r²SCAN run on Pb4Zr3TiO12 in #107, V_{O}⁰, 8d (0.24, 0, 0.82), O-rich chemical potentials (remark: Another defect let the crystal relax to a form that is 3 meV per atom lower, so the crystal is unstable at 0 K, and these numbers are for the undistorted form) finished: unrelaxed formation energy = 5.56 eV, change of net moment = 0.0 μB
r²SCAN run on Sr5Nb4O15 in #165, V_{O}⁰, 12g site at (0.1, 0.33, 0.44), under O-rich conditions finished: unrelaxed formation energy = 6.60 eV, change of net moment = 0.2 μB
r²SCAN+rVV10 run on C4H4O2N2 in #2, V_{H}⁰, Wyckoff position 2i (0.47, 0.54, 0.75), H-rich limit finished: unrelaxed formation energy = 2.79 eV, change of net moment = 1 μB
r²SCAN run on Ni2Zn3Si in Fd-3m, neutral Zn vacancy, Zn-rich finished: unrelaxed formation energy = 1.31 eV, change of net moment = 0.0 μB
r²SCAN run on SrPt2ZnAl in #119, V_{Pt}⁰, at the Pt-rich extreme finished: unrelaxed formation energy = 2.50 eV, change of net moment = 0.0 μB
r²SCAN run on SrAg2V4O12 in P4/nbm, neutral V vacancy, V-rich finished: unrelaxed formation energy = 15.62 eV, change of net moment = 1 μB
r²SCAN run on In2O3 in #60, V_{O}⁰, 4c position, (x, y, z) = (0, 0.96, 0.25), oxygen-rich environment finished: unrelaxed formation energy = 3.79 eV, change of net moment = 0.0 μB
r²SCAN run on monoclinic Nb6C5, V_{Nb}⁰, 8j, frac. coords. 0.24 0.18 0.25, μ_Nb at the Nb-rich limit finished: unrelaxed formation energy = 4.45 eV, change of net moment = 0.0 μB
r²SCAN run on Ca2RuIrO6 in C2/m, neutral Ca vacancy, Ca-rich finished: unrelaxed formation energy = 7.38 eV, change of net moment = 0.2 μB
r²SCAN run on Bi2O2Se in #139, V_{Bi}⁰, at the Bi-rich extreme finished: unrelaxed formation energy = 5.66 eV
r²SCAN run on Co2FeAl in #225, V_{Co}⁰, at the Co-rich extreme finished: unrelaxed formation energy = 2.16 eV, change of net moment = -1.6 μB
r²SCAN run on cubic spinel ZnAl2S4, V_{S}⁰, at the S-rich extreme finished: unrelaxed formation energy = 4.65 eV, change of net moment = 0.0 μB
r²SCAN run on Heusler Pd2ZrAl in #225, V_{Al}⁰, at the Al-rich extreme finished: unrelaxed formation energy = 2.65 eV, change of net moment = 0.0 μB
r²SCAN run on Nb3B4 in #71, V_{Nb}⁰, 2a site (0, 0, 0), Nb-rich conditions finished: unrelaxed formation energy = 3.51 eV, change of net moment = 0.0 μB
r²SCAN run on Zn2SnGeAs4 in #82, V_{As}⁰, at the As-rich extreme finished: unrelaxed formation energy = 2.81 eV
r²SCAN+rVV10 run on SrMo2O5(SeO3)2 in P-1, neutral Sr vacancy, Sr-rich finished: unrelaxed formation energy = 12.56 eV, change of net moment = 0.0 μB
r²SCAN run on Mg2Al4Si5O18 in #66, V_{O}⁰, lattice site 8l, (x, y, z) = (0.08, 0.66, 0), oxygen-rich environment finished: unrelaxed formation energy = 6.84 eV, change of net moment = 0.0 μB
r²SCAN run on Hf3Co2Si3 in #63, V_{Co}⁰, at the Co-rich extreme finished: unrelaxed formation energy = 1.92 eV, change of net moment = -1.2 μB
r²SCAN run on ZnSiF6 in P-31c, neutral F vacancy, F-rich finished: unrelaxed formation energy = 6.47 eV, change of net moment = 1 μB
r²SCAN run on BaZn2Sn2 in #129, V_{Ba}⁰, at the Ba-rich extreme finished: unrelaxed formation energy = 3.70 eV
r²SCAN run on BiInO3 in Pna21, neutral O vacancy, site 4a at 0.05 0.61 0.46, O-rich finished: unrelaxed formation energy = 4.34 eV, change of net moment = 0.0 μB
r²SCAN run on tetragonal YSi2, V_{Y}⁰, at the Y-rich extreme finished: unrelaxed formation energy = 3.27 eV
r²SCAN run on TiMn2Pt in #123, V_{Mn}⁰, at the Mn-rich extreme finished: unrelaxed formation energy = 2.08 eV, change of net moment = -3.2 μB
r²SCAN+rVV10 run on MgInAlSe4 in #82, V_{Mg}⁰, at the Mg-rich extreme finished: unrelaxed formation energy = 5.28 eV, change of net moment = 2 μB